First-principles data

Crystal & Space group & System & Method & Remark & Result \\
\hline
Ca-La compound Ca4La & R-3m & - & r2SCAN meta-GGA & - & density of states within about 0.2 eV of the Fermi level 1.451 states/eV per atom \\
Rh-Ni-Zn compound RhNiZn2 & Fm-3m & (110) surface, 8.2 Å thick layer & DFT-LDA & - & density of states within about 0.2 eV of the Fermi level 0.538 states/eV per atom \\
Al & - & (001) surface, 6.0 Å thick layer & rSCAN & - & density of states within about 0.2 eV of the Fermi level 0.410 states/eV per atom \\
MnNiS4 & C2/m & sheet, 2 layers & rVV10 & - & density of states within about 0.2 eV of the Fermi level 0.358 states/eV per atom; largest spin moment on one atom 2.684 μB \\
Ba-Pd-Ag-Zn compound BaPdAgZn & R3m & (11-20) surface, 11.2 Å thick layer & r2SCAN meta-GGA & - & density of states within about 0.2 eV of the Fermi level 0.432 states/eV per atom \\
MgHf4N5 (magnesium hafnium nitride) & - & film with its surfaces parallel to the (001) planes, t_film ≈ 9 Å, surface ∥ parent {100}_cubic & optB86b-vdW & - & density of states within about 0.2 eV of the Fermi level 0.202 states/eV per atom \\
Zr-Ag-In compound Zr2AgIn & P4/mmm & (110) surface, 8.8 Å thick layer & HSE06 hybrid DFT & doubtful & density of states within about 0.2 eV of the Fermi level 0.924 states/eV per atom \\
Fe-Pt-Ni compound Fe3Pt2Ni5 & P4/mmm & (110) surface, 7.3 Å thick layer & HSE06 hybrid DFT & doubtful: the run may have ended in a false, metastable or unconverged electronic or spin state & density of states within about 0.2 eV of the Fermi level 0.288 states/eV per atom; spin polarisation near the Fermi level -3.71 %; largest spin moment on one atom 3.440 μB \\
In-Sn-Bi compound InSn3Bi & P21/m & - & HSE06 hybrid DFT & - & density of states within about 0.2 eV of the Fermi level 0.464 states/eV per atom \\
FeRh2Ge (iron rhodium germanide) & - & film with its surfaces parallel to the (100) planes, ~8 Å thick, indexed on the ordered crystal's axes, outermost Fe replaced by Co & HSE06 hybrid DFT & - & density of states within about 0.2 eV of the Fermi level 0.336 states/eV per atom; spin polarisation near the Fermi level -27.13 %; largest spin moment on one atom 3.587 μB \\
Ni-Bi compound NiBi4 & P4/nbm & (101) surface, 9.0 Å thick layer & HSE06 hybrid DFT & doubtful & density of states within about 0.2 eV of the Fermi level 0.354 states/eV per atom \\
CaMgIn & P-62m & - & HSE06 hybrid DFT & doubtful & density of states within about 0.2 eV of the Fermi level 0.458 states/eV per atom \\
BaCrS2 (barium chromium sulfide) & P4/nmm & - & TASK & - & density of states within about 0.2 eV of the Fermi level 0.124 states/eV per atom; spin polarisation near the Fermi level 100 %; largest spin moment on one atom 3.847 μB \\
Mg2LaAs2 (magnesium lanthanum arsenide) & - & film with its surfaces parallel to the (10-11) planes, ~10 Å thick, indexed on the ordered crystal's axes, outermost As replaced by P & r2SCAN-L & - & density of states within about 0.2 eV of the Fermi level 0.480 states/eV per atom \\
Y3Sn7 & Cmmm & - & r2SCAN meta-GGA & - & density of states within about 0.2 eV of the Fermi level 0.370 states/eV per atom \\
BaIrGe (barium iridium germanide) & P4/nmm & (100) surface, 4.2 Å thick layer & HSE06 hybrid DFT & doubtful & density of states within about 0.2 eV of the Fermi level 0.779 states/eV per atom \\